DFT results

When Cd$_5$HgSTe$_5$ (Pmm2, No. 25) is calculated with hybrid DFT (HSE06), the calculated direct gap E$_g$,dir is 1.116 eV and the optical transition energy (median) is 5.102 eV.
When a sheet of Sn3TeSeS4 is calculated with HSE06@PBE, the calculated direct gap E$_g$,dir is 1.925 eV.